{"formula": "non-crystalline InGaZnO4", "case": "O atom (bonded to 4 Zn; 2.61 Å from the defect) at an O vacancy holding one H (charge -1; as H on metal; the missing O was bonded to 1 In, 1 Ga and 2 Zn; nearest metals Ga at 1.7 Å, Zn at 2.0 Å, Zn at 2.4 Å, In at 3.1 Å and Ga at 3.2 Å)", "xc": "r2SCAN", "remark": "such values missed their lab check; a learned potential made the glass; it may ionize in a larger cell; metals trap two of the electrons, and in HSE06 such forms are almost never as stable as charge +1", "C_Q(¹⁷O) [MHz]": 2.56, "quadrupole asymmetry parameter η": 0.52}